DFT results

- tetragonal BaSrZr₂O₆ in P4/mmm, under biaxial strain of +3% in the (001) plane: r2SCAN (remark: doubtful) directionally averaged hole effective mass (harmonic mean) 1.342 m_0, strain energy 27.06 meV per atom
- bcc elemental iron: r2SCAN K0 184 GPa [experiment: bulk modulus 169.8 GPa (bcc)]
- rock salt strontium monotelluride in Fm3̄m, under biaxial strain of +1.6% in the (001) plane: MACE-MPA-0 (machine-learned potential) (remark: without LO-TO splitting) highest Γ-point phonon frequency 114 cm⁻¹
- VZrS4 in P2/m: HSEsol largest atomic spin magnetic moment 1.003 Bohr magnetons
- BiCoO3 in R3c: PBEsol V/N 10.9 A^3/atom
- rock-salt ZnS in Fm-3m: PBE energy relative to the P63mc (form 1) phase 314.8 meV per atom
- trigonal Cu₂ZrP₂ in P3̄m1, under biaxial strain of -0.8% in the (0001) plane: PBEsol V/N 14.9 A^3/atom
- trigonal K₂BiAsSnS₆ in P3, under biaxial strain of +1% in the (0001) plane: LDA V/N 25.5 A^3/atom
- cubic sodium tetraselenoantimonate in I4̄3m: PBEsol calculated minimum direct band gap 0.864 eV
- Sn2GeSiO8 in Imm2, -1.2% biaxial strain in the (001) plane: WC calculated band gap 1.17 eV
- MgCdGeSiO6 in R3, +1.5% biaxial strain in the (0001) plane: mBJ directionally averaged hole effective mass (harmonic mean) 2.333 m_0
- hexagonal Ir₂N in P6₃/mmc: PBE heat of formation 0.98 eV atom⁻¹